DFT results

harmonic transition-state theory on optB88-vdW//rev-vdW-DF2 predicts that *MoN(CO) → *MoN + *CO on β-Mo2N(001) (Mo/N-terminated) (remark: the same calculation in rev-vdW-DF2 missed its lab check on barriers; the saddle is mainly another motion than the bond's breaking) has a decadic logarithm of the forward rate coefficient in s⁻¹ at 200 °C of 10.4, a decadic logarithm of the forward rate coefficient in s⁻¹ at 300 °C of 10.9, a decadic logarithm of the forward rate coefficient in s⁻¹ at 400 °C of 11.2 and a base-10 logarithm of the per-site reverse rate constant in s⁻¹ at 300 °C and unit coverages of 11.2.
a mean-field microkinetic model on rev-vdW-DF2 (worse than guessing on published processes) predicts that the Ti(C6H6)2/SiHCl3/H2 thermal ALD process for TiSi2 on Si-terminated C54 TiSi2(111) (doses: 10 Pa for 2 s then 100 Pa for 10 s then 100 Pa for 10 s, with 5 s purges) (remark: this model missed its lab check; the model has no sink for the precursor's carbon, so any that stays limits growth; saturation is unsure, as dense layers rebuild the surface; no growth of TiSi2, with solid TiC favoured; that may be false, as this functional puts deposition too far uphill; the amount may depend on the film's assumed reach; the lack of growth may be false, as a ligand can't leave in the model) has a net number of Si atoms deposited per unit area per cycle at 100 °C of 0.00 atoms/nm² and a net number of Ti atoms deposited per unit area per cycle at 100 °C of 0.00 atoms/nm².
one-shot HSE06 on r2SCAN+rVV10 orbitals and geometries gives an unsupported 6-cation-layer HfO2 (010) slab cleaved from the antipolar Pbca phase (indexed on a 10.0 × 5.2 × 5.0 Å cell, at +3% biaxial strain, bare) (remark: not checked against measurements; the k-mesh can miss a band edge) a VBM depth below the mean vacuum level of the two faces of 9.07 eV, an electron affinity averaged over both surfaces of 3.30 eV and a calculated E_g (counting any surface states) of 5.77 eV.
GGA-PBEsol gives antipolar orthorhombic Pbca ZrO2 with cation fractions of 6.25% yttrium and 6.25% tantalum (clamped to the polar phase's (001) plane at -2% biaxial strain, in its own lowest orientation, one quasi-random Zr28Y2Ta2O64 cell) (remark: not checked against measurements) an energy relative to the polar o-phase (Pca2_1) film of -39.1 meV per formula unit.
r2SCAN meta-GGA gives an O atom (bonded to 1 In, 1 Ga and 2 Zn; 2.74 Å from the defect) at an O vacancy holding one H (charge +1; as H on metal; the missing O was bonded to 2 Ga and 1 Zn; nearest metals Ga at 1.8 Å, Ga at 2.0 Å, Zn at 2.7 Å, Zn at 2.9 Å and Zn at 3.2 Å) in non-crystalline InGaZnO4 formed by cooling at 3 kelvin per picosecond (remark: not checked against measurements; a learned potential made the glass; without the cell's charged background, about 0.2 eV higher per unit of positive charge; with the core hole its sign may differ) an O 1s binding energy shift in the initial-state approximation, relative to the O mean in the pristine film of 0.29 eV and an initial-state ΔBE(O 1s) vs. the same atom without the defect of 0.10 eV.
r2SCAN + spin-orbit coupling + Boltzmann transport with a constant mean free path predicts that Au3KSn3 (Pmmn, No. 59) (r2SCAN structure, axes a < b < c) (remark: not checked against measurements) has a transverse orbital magnetoresistance Δρ/ρ at Bλ = 100 T nm (averaged over three axes) of 3.0 %, a transverse orbital magnetoresistance Δρ/ρ at Bλ = 1000 T nm (averaged over three axes) of 73 %, an orbital contribution to the longitudinal magnetoresistance at Bλ = 100 T nm, averaged over x, y and z of 1.2 % and an orbital contribution to the longitudinal magnetoresistance at Bλ = 1000 T nm, averaged over x, y and z of 23 %.
CCSD(T)//ωB97X-D3(BJ) gives the gas-phase ion-pair formation e⁻ + SiMe3(NEt2) → SiMe3⁻ + NEt2⁺ (rearranged) + e⁻ (remark: not checked against measurements) a thermochemical threshold at 0 K of 8.30 eV.
r2SCAN+rVV10 gives free-standing ZrO2(111) (cubic P-43m parent phase, thickness of 5 cation layers) (at -3% biaxial strain, bare, held to its symmetry) (remark: this method missed its lab check; keeps its phase only while its symmetry is held) a Δd_1,2/d_bulk (cation layers counted from the positive-polarization face) of -0.1 %, a Δd_2,3/d_bulk (cation layers counted from the positive-polarization face) of -0.1 %, a Δd_3,4/d_bulk (cation layers counted from the positive-polarization face) of -0.2 % and a Δd_4,5/d_bulk (cation layers counted from the positive-polarization face) of -2.2 %.
LAK on r2SCAN geometries gives a Ga atom (bonded to 4 O and 1 H; to 4 O without the defect; 1.80 Å from the defect) at interstitial H (charge -1; as H on metal; nearest metals Zn at 1.6 Å, Ga at 1.8 Å, Zn at 2.8 Å, Zn at 2.9 Å and Ga at 2.9 Å) in amorphous indium gallium zinc oxide with an atomic ratio of In:Ga:Zn = 1:3:2 (remark: such values missed their lab check; a learned potential made the glass; usually not the lowest form at this charge) a ⁷¹Ga quadrupolar coupling constant C_Q of -13.7 MHz.
r2SCAN+rVV10//rev-vdW-DF2 predicts that CHCH(C)O(a) → CHCHO(a) + C(a) on the rhodium (211) surface (remark: not checked against measurements; the slab's lower magnetic state isn't used) has an energy change of the surface reaction, each species adsorbed on its own of -0.99 eV.
optB88-vdW//rev-vdW-DF2 predicts that the surface reaction SiF(ads) → F(ads) + Si(ads) on Ru(0001) (remark: not checked against measurements) has an energy change of the surface reaction, each species adsorbed on its own of 1.24 eV.
transition-state theory on optB88-vdW//r2SCAN+rVV10 predicts that HfI4 adsorbed on a full inhibitor layer of bis(dimethylamino)dimethylsilane (bound by SiMe2(NMe2)2 + H* → SiC4H12N* + C2H7N; 2.1 per nm²), less one molecule per cell, on a-SiO2 with a surface OH coverage of 4.1 per nm² (1.45 nm² cell) (remark: not checked against measurements; one patch of a glass that a learned potential made; the reference layer relaxed to a lower form; the slab has a lower form; with estimated vibrations) has an Arrhenius activation energy for molecular desorption (250 °C) of 0.84 eV, a log10 of the rate coefficient for molecular desorption in s⁻¹ at 150 °C of 8.4, a log10 of the rate coefficient for molecular desorption in s⁻¹ at 250 °C of 10.3 and a log10 of the rate coefficient for molecular desorption in s⁻¹ at 350 °C of 11.6.
ωB97M-V/C-PCM//B3LYP-D4 predicts that Ge–Ge bond oxidation in Ge(GeH3)2F-GeH3 (a germanium cluster model) by H2O2 in aqueous solution (3 further explicit waters, etchant at 1 mol/L, multistep oxidation) (remark: this method missed its lab check; in ωB97M-V/SMD it lies below a neighboring minimum, so is no barrier from that side) has a free energy of activation from the separated reactants to the first transition state at 25 °C (Ge–O bond formation with 2 hydrogen transfers) of 81.7 kJ mol⁻¹.
PBE0-D3(BJ)//ωB97X-D3(BJ) predicts that the OH⁺ + ScH2 + 2e⁻ fragmentation channel of gas-phase ScH2(OH) under electron impact (remark: not checked against measurements) has a thermochemical threshold at 0 K of 18.39 eV.
r2SCAN meta-GGA gives a bismuth atom occupying a silicon lattice site in disilicon dinitride oxide (Cmc2_1, No. 36) a number of unpaired electrons in the +1 charge state of 0.0, a number of unpaired electrons in the 0 charge state of 1, a number of unpaired electrons in the -1 charge state of 0.0, a number of unpaired electrons in the -4 charge state of 1 and a local magnetic moment on the Bi atom in charge state -4, within its PAW sphere of 0.52 μ_B.
HSE06 hybrid DFT gives interstitial hydrogen neighboring a vacancy on the indium sublattice in CuAu-type As2GaIn (an ordered alloy, in its lowest form at each charge) (remark: not checked against measurements) a formation energy relative to the unstrained crystal at -1.5% hydrostatic volume strain, charge -2, Fermi energy at the valence band edge of -118 meV, a formation energy relative to the unstrained crystal at +1.5% hydrostatic volume strain, charge -2, Fermi energy at the valence band edge of 99 meV, a strain-induced shift in formation energy under -2% in-plane biaxial strain on (001), q = -2, E_F = E_VBM of -389 meV, a strain-induced shift in formation energy under +2% in-plane biaxial strain on (001), q = -2, E_F = E_VBM of 231 meV, a formation enthalpy change of the defect in charge state -2 with uniaxial loading along the tetragonal-cell [100] direction to -1% strain, preferred orientation, Fermi energy at the valence-band edge of -175 meV and a formation enthalpy change of the defect in charge state -2 with uniaxial loading along the tetragonal-cell [100] direction to +1% strain, preferred orientation, Fermi energy at the valence-band edge of 1 meV.
r2SCAN+rVV10 gives EtNH2 adsorbed on Si0.5Ge0.5(100)-(2×1), with one H on each dimer atom (coverage 0.82 per nm², intact) (remark: one random arrangement of the alloy) an adsorption-induced deformation energy of the surface of 0.01 eV, a molecular deformation energy on adsorption of 0.01 eV, an interaction energy of the deformed adsorbate and surface of -0.35 eV and a nonlocal correlation contribution to the adsorption energy (dispersion) of -0.21 eV.
transition-state theory on r2SCAN+rVV10 gives the reaction HfCp(NMe2)3 → C11H22HfN3* + H* (by C-H scission; HfCp(NMe2)3 = (cyclopentadienyl)tris(dimethylamido)hafnium) on clean (0001) facet of Co (0.84 nm² cell, gas at 10 Pa) (remark: this method missed its lab check on sticking probabilities; crowded by its periodic images) an Arrhenius activation energy at 250 °C, relative to the adsorbed state of 0.85 eV, a log10(ν / s⁻¹) of the reaction out of the adsorbed state at 250 °C of 17.3, a common logarithm of the forward reaction rate coefficient (per second, from the adsorbed state) at 250 °C of 9.1, a log10 of the back-reaction rate constant in s⁻¹ at 250 °C of 6.9 and a log10 of the reactive sticking coefficient at 250 °C of 0.0.
HSE06 on r2SCAN geometries predicts that a Zn atom (bonded to 4 O; 3.96 Å from the defect) at interstitial H (charge +1; as a hydroxyl; nearest metals Zn at 2.5 Å, In at 2.5 Å, Zn at 2.8 Å, In at 2.8 Å and Zn at 2.8 Å) in amorphous indium gallium zinc oxide with an atomic ratio of In:Ga:Zn = 1:3:6 (remark: such values missed their lab check; a learned potential made the glass) has a ⁶⁷Zn quadrupolar coupling constant C_Q of 23.7 MHz.
r2SCAN+rVV10//rev-vdW-DF2 gives the Ni(CH2CHCH2)(CH2CHCH)* → Ni(CH2CHCH2)* + CH2CHCH* reaction on nickel-terminated δ-Ni2Si(100) (axes b < a < c) (remark: this method puts whole depositions too far uphill) an energy change of the surface reaction, each species adsorbed on its own of -0.09 eV.
r2SCAN+rVV10 gives ethanethiol on the clean Ti(0001) surface (coverage 0.84 per nm², intact) (remark: the slab's magnetism is unchecked; the slab's magnetism is probably much exaggerated; at best metastable, as a reacted form is lower in r2SCAN+rVV10) an adsorbate-induced work-function shift, Δφ of -0.61 eV and an absolute value of the Hirshfeld magnetic moment on the adsorbate of 0.19 μ_B.
TASK predicts that interstitial H near the interface of nitrided SiO2 on 4H-SiC(11-20) (5.5 Å into the amorphous SiO2 from interface 1, bonded to 1 O at charge +1, bonded to 1 Si at charge -1) (remark: one site in one model; shallow levels aren't counted; its depth differs with its charge) has a stable charge state at the VBM of 4H-SiC of 1 e and an equilibrium defect charge with E_F aligned to the bottom of the conduction band of 4H-SiC of -1 e.
rev-vdW-DF2 gives platinum adatoms on the (111) face of platinum (1.29 nm² cell) (remark: at best metastable in rev-vdW-DF2; lies above a mixture of thinner and denser layers in rev-vdW-DF2) a work function Φ at 15.5 nm⁻² of 5.74 eV and a mean net charge per adsorbate from Bader analysis, coverage 15.5 per nm² of -0.04 e.
r2SCAN molecular dynamics gives a lattice Al atom given an initial recoil energy in aluminum nitride (P6_3mc, No. 186) (wurtzite structure, bonded to 4 N, 192-atom cell at 0 K, kicked about 3° off [11-20], 33° from pointing at a bonded neighbour, on a line that passes 0.2 Å from the Al atom 3.1 Å ahead) a peak displacement of the struck atom (35.7 eV recoil) of 2.40 Å, a peak displacement of the struck atom (42.8 eV recoil) of 2.54 Å, a peak displacement of the struck atom (51.4 eV recoil) of 2.70 Å, a peak displacement of the struck atom (56.3 eV recoil) of 2.80 Å and a peak displacement of the struck atom (61.6 eV recoil) of 2.89 Å.